r2SCAN+rVV10 predicts that RuGa₂(001) with an indium phosphide (111)B overlayer has a separation work of 1.85 J m-2, a shortest distance across the interface of 2.41 angstrom and an interface dipole Δ of 1.35 eV.

r2SCAN+rVV10 gives F-43m BN(110) on F-43m AlSb(110) a separation work of 0.42 J m-2, a shortest distance across the interface of 2.08 angstrom and an interface dipole Δ of 0.31 eV.